DFT results

Task: estimate the PBEsol (partly with r²SCAN force constants) + T-matrix and Boltzmann transport result for an interstitial boron atom (B_i) in 4H-silicon carbide (4H polytype, charge +3, no free-carrier scattering, 1e20 defects/cm³, averaged over directions) (remark: the same calculation in r2SCAN missed its lab check on dopants that give free carriers; the defect's scattering is probably a little low; from a small supercell, whose images affect the defect strongly).
Answer: lattice thermal conductivity at 200 K 617 W/(m K), lattice thermal conductivity at 400 K 203 W/(m K) and lattice thermal conductivity at 600 K 125 W/(m K)

Task: estimate the r²SCAN + T-matrix and Boltzmann transport result for a niobium dopant on an aluminum site (NbAl) in α-alumina (space group R-3c) (charge +2, no free-carrier scattering, 1e20 defects/cm³, averaged over directions) (remark: this method missed its lab check on dopants that give free carriers; the defect's scattering is probably a little low; may not be converged in the phonon mesh).
Answer: lattice thermal conductivity at 200 K 45.4 W/(m K), lattice thermal conductivity at 400 K 21.1 W/(m K) and lattice thermal conductivity at 600 K 14.5 W/(m K)

Q: What does HSE06 (partly with r²SCAN force constants) + T-matrix and Boltzmann transport give for a substitutional gold atom (AuSi) in c-silicon (charge -1, no free-carrier scattering, 1e20 defects/cm³) (remark: the same calculation in r2SCAN missed its lab check on dopants that give free carriers; rough, as its electronic state depends on the k-points; the force constants are rough)?
A: The lattice thermal conductivity at 200 K is 55.9 W/(m K), the lattice thermal conductivity at 400 K is 37.6 W/(m K) and the lattice thermal conductivity at 600 K is 29.1 W/(m K).

Task: estimate the PBEsol (partly with r²SCAN force constants) + T-matrix and Boltzmann transport result for an interstitial boron atom (B_i) in wurtzite aluminum nitride (charge +3, no free-carrier scattering, 1e20 defects/cm³, averaged over directions) (remark: the same calculation in r2SCAN missed its lab check on dopants that give free carriers; the defect's scattering is probably a little low; from a small supercell, whose images affect the defect strongly).
Answer: lattice thermal conductivity at 200 K 175 W/(m K), lattice thermal conductivity at 400 K 92.9 W/(m K) and lattice thermal conductivity at 600 K 67.5 W/(m K)